Calculated properties

According to r²SCAN+rVV10, a Cl atom (in Cl3W; bonded to W, and to Ir of the surface; one of 2 alike) of the adsorbed product of the step WCl4* → WCl3* + Cl* (earlier: WCl5 dissociates at its bond to Cl) on bare Ir(111) (coverage 0.98 per nm²) (remark: the product may have lower forms) has a r(Cl-W) of 2.38 Å, a r(Cl_ads–Ir_surf) of 2.40 Å and a z − z(top heavy atom of the adsorbate-free surface) of 2.5 Å.
According to r²SCAN+rVV10, a Cl atom (bonded to W, and to 2 Mo of the surface) of intact adsorbed WOCl4 on Mo(110) (clean surface) (0.89 nm⁻² coverage) (remark: partly dissociated, with a bond stretched by over 18%; at best metastable, as a reacted form is lower) has a r(Cl-W) of 2.54 Å, a distance from Cl to the nearest surface Mo atom of 2.56 Å, a distance from Cl to the farthest surface Mo atom bonded to it of 2.66 Å and a z − z(top heavy atom of the adsorbate-free surface) of 2.3 Å.
According to r²SCAN+rVV10, a Cl atom (in Cl3W; bonded to W; one of 3 alike) of the adsorbed product of the step WCl4* → WCl3* + Cl* (earlier: WCl5 dissociates at its bond to Cl) on bare Cu(111) (coverage 1.14 per nm²) (remark: the product may have lower forms) has a r(Cl-W) of 2.26 Å and a z − z(top heavy atom of the adsorbate-free surface) of 2.9 Å.